DFT results

Task: estimate the r2SCAN meta-GGA result for intermetallic Ti₂NbAu [P4/mmm].
Answer: absolute value of the nuclear quadrupole coupling constant of niobium 64.3 MHz and highest ν_NQR(Nb) 10.7 MHz

Q: What does r2SCAN+rVV10 give for intermetallic Sr₈PdZn₂ [C2/m]?
A: The palladium electric field gradient (Vzz) is 2.24 ×10²¹ V/m², the electric field gradient asymmetry η at the palladium nucleus is 0.96, the absolute value of the nuclear quadrupole coupling constant of palladium is 35.8 MHz, the highest ν_NQR(Pd) is 9.53 MHz, the zinc electric field gradient (Vzz) is -4.00 ×10²¹ V/m² and the electric field gradient asymmetry η at the zinc nucleus is 0.79.

Q: What does r2SCAN+rVV10 give for Rb₂SmHoSe₄ (rubidium samarium holmium selenide) [P2/m]?
A: The shortest Ho–Se distance is 2.87 Å, the shortest Sm–Se distance is 2.92 Å and the shortest Rb–Se distance is 3.39 Å.

Q: What does HSE06 hybrid DFT give for PtVSe4 [Cm]?
A: The computed band gap is 0.7 eV.

Task: estimate the r2SCAN meta-GGA result for Mg₃CrN₃ (magnesium chromium nitride) [Cmcm].
Answer: average volume per atom 12 A^3/atom

Task: estimate the r2SCAN meta-GGA result for intermetallic Sc₃Mg₄Ag [P4/mmm].
Answer: heat of formation -0.1 eV per atom

Task: estimate the HSE06 hybrid DFT result for PrBO3 [Pnma] (remark: 4f levels left out).
Answer: computed band gap 6.3 eV

Task: estimate the r2SCAN meta-GGA result for Sr3Y2UN6 [C2/m].
Answer: effective mass of holes at 16° to the a-axis 2.9 m0, effective mass of holes in the b direction 4.0 m0 and hole effective mass at 16° from the c* axis 4.9 m0

Q: What does r2SCAN+U+rVV10 give for NaPb₂MnBr₈ (sodium lead manganese bromide) [P2/m]?
A: The sodium electric field gradient (Vzz) is 0.32 ×10²¹ V/m², the electric field gradient asymmetry η at the sodium nucleus is 0.59, the absolute value of the nuclear quadrupole coupling constant of sodium is 0.810 MHz, the highest ν_NQR(Na) is 0.428 MHz, the lead electric field gradient (Vzz) is 2.34 ×10²¹ V/m² and the electric field gradient asymmetry η at the lead nucleus is 0.96.

Task: estimate the r2SCAN meta-GGA result for Ca3Ag7Al2 [R-3m].
Answer: ε″ (interband, 3 eV) 3.0 and ε″ (interband, 5 eV) 5.3

Q: What does r2SCAN meta-GGA give for Sc3Au2Al3 [P-62m]?
A: The ε1 at 633 nm is -3.8 and the imaginary permittivity ε″ at 633 nm is 19.

Q: What does r2SCAN meta-GGA give for CaMnOS [Pnma]?
A: The largest on-site spin moment (sphere-integrated) is 3.73 μB and the energy by which the best altermagnetic configuration is favored over the best non-altermagnetic one is -57 meV per magnetic atom.